Computed values

| Compound | Symmetry | Functional | Plasma frequency [eV] | Rms Fermi velocity [×10⁵ m/s] | Resistivity times mean free path [×10⁻¹⁶ Ω m²] | Lowest plasma frequency [eV] | Highest plasma frequency [eV] | Resistivity times mean free path along best axis [×10⁻¹⁶ Ω m²] |
|---|---|---|---|---|---|---|---|---|
| Zr2HfSb3 | Cmcm | r²SCAN | 2.06 | 2.44 | 30.3 | 1.92 | 2.13 | 27.6 |